With DFT-r2SCAN, we obtain for Ti replacing vanadium (Ti<sub>V</sub>) in V<sub>4</sub>AlSe<sub>8</sub> (F-43m) (substituted fraction x = 1/8) (remark: doubtful: the reference from which the result counts may be unsound) a per-atom volume change ΔV/V<sub>0</sub> of 2.432 %.